* monoclinic Mo2NbTe6 [C2/m]: HSE06 computed electronic band gap 0.00 eV